{"formula": "α-quartz SiO2", "sg": "P3221", "case": "vacancy of O next to a vacancy of Si, charge 0, atom: O with 1 O at 1.49 Å and 1 Si at 1.70 Å, 1.3 Å from the defect", "xc": "r²SCAN ΔSCF", "remark": "such values missed their lab check; the pair came apart as it relaxed", "O 1s BE shift due to initial-state effects, relative to the perfect lattice [eV]": 1.64}
{"formula": "bare monoclinic-phase HfO₂ (-111) substrate", "case": "surface O atom (bonded to 2 Hf, and to Cl of the adsorbate; 0.1 Å above the adsorbate-free surface's top heavy atom) beside reacted Cl2 (split into Cl (on O) and Cl (on Hf)), coverage 0.76 per nm²", "xc": "r²SCAN ΔSCF on r²SCAN+rVV10 geometries", "remark": "its lab check passed, but had no case like this; other products may be lower", "initial-state contribution to the O 1s core-level shift relative to the substrate peak [eV]": 1.63}
{"formula": "pristine p(2×2)-reconstructed Si(100) with buckled dimers", "case": "O atom (bonded to H and O, and to Si of the surface) of intact adsorbed H2O2, coverage 0.85 per nm²", "xc": "r²SCAN ΔSCF on r²SCAN+rVV10 geometries", "remark": "not checked against measurements; at best metastable, as a reacted form is lower", "initial-state part of the O 1s shift (relative to O bonded to H and O in gaseous H2O2) [eV]": 3.00}
{"formula": "SiO2 on Si(110)", "case": "O atom (bonded to 2 Si at 1.61 to 1.65 Å with an angle of 135°; 3.3 Å from the defect's centre; 0.5 Å into the amorphous SiO2 from the interface) at a Si dangling bond (backed by three Si, a centre of the Pb family) (charge 0; spin moment 1 μB; 1.0 Å into the Si from the interface) in a stack", "xc": "PBEsol ΔSCF on HSE06 geometries", "remark": "atoms' shifts narrowly missed their lab check; one small model of the interface", "O 1s core-level shift in the initial-state approximation, relative to the average for atoms inside the amorphous SiO₂ in the absence of the defect [eV]": 0.03, "final-state term in ΔE_B(O 1s), taking the interior mean of the defect-free amorphous SiO₂ as zero [eV]": -1.06}
{"formula": "amorphous Al2O3 with 7.2 F per nm²", "case": "O atom (bonded to C) of intact adsorbed CO, coverage 0.90 per nm²", "xc": "r²SCAN ΔSCF on r²SCAN+rVV10 geometries", "remark": "not checked against measurements; one small patch, and a learned potential made the glass; the surface is metastable, as it has a lower form", "O 1s binding-energy shift excluding final-state relaxation, relative to O bound to C in gaseous CO [eV]": 2.29}
{"formula": "clean (0001) surface of hexagonal La₂O₃", "case": "surface O atom (bonded to 5 La; 2.0 Å below the adsorbate-free surface's top heavy atom) beside the adsorbed product of the step HfCl4 → HfCl3* + Cl*, coverage 0.83 per nm²", "xc": "r²SCAN ΔSCF on r²SCAN+rVV10 geometries", "remark": "its lab check passed, but had no case like this; the substrate's O line converged slowly; the product may have lower forms", "initial-state contribution to the O 1s core-level shift relative to the substrate peak [eV]": -0.11}
{"formula": "amorphous InGaZnO4 with 6.9 OH per nm²", "case": "O atom (bonded to O and Ga of the surface) of adsorbed atomic O, coverage 0.86 per nm²", "xc": "r²SCAN ΔSCF on r²SCAN+rVV10 geometries", "remark": "its lab check passed, but had no case like this; one small patch, and a learned potential made the glass; the surface is metastable, as it has a lower form; a bond of the surface opens", "initial-state contribution to the O 1s core-level shift relative to the substrate peak [eV]": 0.99}